{"compound": "BaRhO6I", "space_group": "P312", "method": "DFT-PBEsol", "theoretical largest spacing between adjacent energy levels near the Fermi level [eV]": 1.304, "theoretical gap between the highest occupied and lowest unoccupied levels [eV]": 1.304}
{"compound": "orthorhombic CoN2O2I", "space_group": "Pnma", "system": "S replacing N (SN) (site 1 of 2), 1 in 16", "method": "DD-RSH-CAM", "remark": "doubtful: the cells may be in different spin or electronic states, so their differences needn't come from the stated change", "theoretical largest spacing between adjacent energy levels near the Fermi level [eV]": 2.438, "theoretical gap between the highest occupied and lowest unoccupied levels [eV]": 2.438, "largest local magnetic moment (spin contribution) [μ_B]": 2.608}
{"compound": "beta-PbO2", "system": "H replacing O (HO), 1 in 16", "method": "mBJ", "theoretical largest spacing between adjacent energy levels near the Fermi level [eV]": 0.275, "theoretical gap between the highest occupied and lowest unoccupied levels [eV]": 0.000, "measured": "undoped PbO2 (β, P42/mnm): optical gap = 1.7 eV"}
{"compound": "rhombohedral Ba4NiO6", "space_group": "R-3c", "system": "neutral missing Ba atom (VBa) (6-fold site), 44-atom cell", "method": "DD-PBE0", "theoretical largest spacing between adjacent energy levels near the Fermi level [eV]": 1.819, "theoretical gap between the highest occupied and lowest unoccupied levels [eV]": 0.026, "total magnetic moment per cell [μ_B]": 2, "largest local magnetic moment (spin contribution) [μ_B]": 0.314}
{"compound": "tetragonal Y2MnAsO8", "space_group": "I-4m2", "system": "neutral missing O atom (VO) (next to 1 As), 36-atom cell", "method": "DFT-r2SCAN", "theoretical largest spacing between adjacent energy levels near the Fermi level [eV]": 1.468, "theoretical gap between the highest occupied and lowest unoccupied levels [eV]": 1.468}
{"compound": "Cd5SSe4", "space_group": "Cm", "system": "Zn substituting for Cd (site 1 of 5), 1 in 15", "method": "M08-HX", "theoretical largest spacing between adjacent energy levels near the Fermi level [eV]": 4.062, "theoretical gap between the highest occupied and lowest unoccupied levels [eV]": 4.062}
{"compound": "monoclinic HfSnS2Se2", "space_group": "C2", "system": "Cl replacing S (ClS) (3-fold site), 1 in 8", "method": "DFT-HSE06", "theoretical largest spacing between adjacent energy levels near the Fermi level [eV]": 0.489, "theoretical gap between the highest occupied and lowest unoccupied levels [eV]": 0.000}
{"compound": "monoclinic Y2Sc2In3N7", "space_group": "C2/m", "system": "neutral missing Sc atom (VSc), 42-atom cell", "method": "DFT-PBEsol", "remark": "doubtful: the moment doesn't fit the electron count, so bands are partly filled on this k-mesh", "theoretical largest spacing between adjacent energy levels near the Fermi level [eV]": 1.151, "theoretical gap between the highest occupied and lowest unoccupied levels [eV]": 0.000}
{"compound": "monoclinic In2Al2P3As", "space_group": "Cm", "system": "Se replacing As (SeAs), 1 in 4", "method": "DFT-PBEsol", "theoretical largest spacing between adjacent energy levels near the Fermi level [eV]": 1.142, "theoretical gap between the highest occupied and lowest unoccupied levels [eV]": 0.000}
{"compound": "tetragonal FrLiHgSe2", "space_group": "I-4m2", "system": "Cl replacing Se (ClSe), 1 in 10", "method": "DFT-r2SCAN", "theoretical largest spacing between adjacent energy levels near the Fermi level [eV]": 1.146, "theoretical gap between the highest occupied and lowest unoccupied levels [eV]": 0.000}
{"compound": "triclinic Cd3B2O6", "space_group": "P-1", "system": "neutral missing O atom (VO) (site 2 of 6), 44-atom cell", "method": "DFT-HSE06", "theoretical largest spacing between adjacent energy levels near the Fermi level [eV]": 2.665, "theoretical gap between the highest occupied and lowest unoccupied levels [eV]": 2.665}
{"compound": "rhombohedral Mg3WO6", "space_group": "R-3", "method": "HISS", "theoretical largest spacing between adjacent energy levels near the Fermi level [eV]": 5.586, "theoretical gap between the highest occupied and lowest unoccupied levels [eV]": 5.586}
{"compound": "monoclinic Sr2ScGaO5", "space_group": "Cm", "system": "Al replacing Ga (AlGa), 1 in 4", "method": "GW (G₀W₀@r2SCAN)", "theoretical largest spacing between adjacent energy levels near the Fermi level [eV]": 4.684, "theoretical gap between the highest occupied and lowest unoccupied levels [eV]": 4.684}
{"compound": "tetragonal MgAl2Se4", "space_group": "P-42m", "method": "GW (G₀W₀@r2SCAN)", "theoretical largest spacing between adjacent energy levels near the Fermi level [eV]": 3.589, "theoretical gap between the highest occupied and lowest unoccupied levels [eV]": 3.589}
{"compound": "trigonal MgZn7S7Se", "space_group": "P3m1", "system": "neutral missing S atom (VS) (site 7 of 7), 48-atom cell", "method": "PBEsol+D3(BJ)", "theoretical largest spacing between adjacent energy levels near the Fermi level [eV]": 1.811, "theoretical gap between the highest occupied and lowest unoccupied levels [eV]": 1.811}
{"compound": "trigonal Sc4InAlN6", "space_group": "P3m1", "method": "DFT-HSE06", "theoretical largest spacing between adjacent energy levels near the Fermi level [eV]": 1.667, "theoretical gap between the highest occupied and lowest unoccupied levels [eV]": 1.667}